{"formula": "Al2AsSb", "sg": "P-4m2, no. 115", "xc": "PBEsol", "hole mass (harmonic mean over directions) [m_e]": 0.185, "shear modulus (Hill average) [GPa]": 33.58, "Young's modulus (Hill average) [GPa]": 85.30, "elastic constant C11 [GPa]": 113.1, "elastic constant C12 [GPa]": 26.15}
{"formula": "LaFeO2S", "sg": "P4/mmm", "xc": "PW91", "remark": "doubtful: it includes the strain energy of another functional's geometry", "energy of formation [eV per atom]": -1.76}
{"formula": "In2PSb", "sg": "R3m, no. 160", "xc": "PBEsol", "volume [Å³ per atom]": 29.9}
{"formula": "SnCO4", "sg": "Cc", "xc": "PBE", "remark": "without LO-TO splitting", "top optical phonon [cm⁻¹]": 1160}
{"formula": "In3AlGa2P3As3", "sg": "P31m", "xc": "PBE", "volume [Å³ per atom]": 25.0}
{"formula": "beta-YPS", "sg": "C2/m, no. 12", "case": "+1.6% uniaxial strain parallel to [001]", "xc": "PBE", "energy relative to the unstrained cell [meV/atom]": 1.192, "uniaxial stress, positive in tension [GPa]": 1.943}
{"formula": "ZrGeO4 (zirconium orthogermanate)", "sg": "Cmmm, no. 65", "xc": "HSE06", "calculated smallest direct gap [eV]": 3.117}
{"formula": "InGaAlAs3", "sg": "P3m1, no. 156", "xc": "PBEsol", "energy of formation [eV per atom]": -0.28}